DFT results

Sr2TaN3 (space group C2/c), C at the N position, 4e (0, 0.58, 0.25) by r2SCAN with HSE06 band edges → number of unpaired electrons per defect of charge +2 1
zinc orthosilicate-II, vacant Zn site by r2SCAN with HSE06 band edges (remark: further charges may be stable) → number of unpaired electrons per defect of charge +2 0.00
CaMg3SiN4 (space group I41/a), vacant Mg site, frac. coords [0.02, 0.09, 0.06], Wyckoff symbol 16f by r2SCAN with HSE06 band edges → number of unpaired electrons per defect of charge +2 2
ordered LiTa0.25Nb0.75O3 (space group R3), Li antisite on the Nb site, crystallographic site 3a located at 0, 0, 0.11 by r2SCAN with HSE06 band edges (remark: further charges may be stable) → number of unpaired electrons per defect of charge +2 0.00
NaCuZrS3 (space group Cmcm), Mg at the Na position by r2SCAN with HSE06 band edges (remark: further charges may be stable) → number of unpaired electrons per defect of charge +1 0.00, number of unpaired electrons per defect of charge 0 1
ordered CdSe0.25S0.75 (space group R3m), interstitial Se by r2SCAN+rVV10 with HSE06 band edges → number of unpaired electrons per defect of charge +2 0.00, number of unpaired electrons per defect of charge +1 1, number of unpaired electrons per defect of charge 0 0.00
Ba2Hf3O8 (space group C2/m), F at the O position, 8j site at (0.09, 0.22, 0.89) by r2SCAN with HSE06 band edges → number of unpaired electrons per defect of charge -1 0.00
Ba2NH (space group R-3m), Fe on Ba's site by r2SCAN with HSE06 band edges → number of unpaired electrons per defect of charge +4 2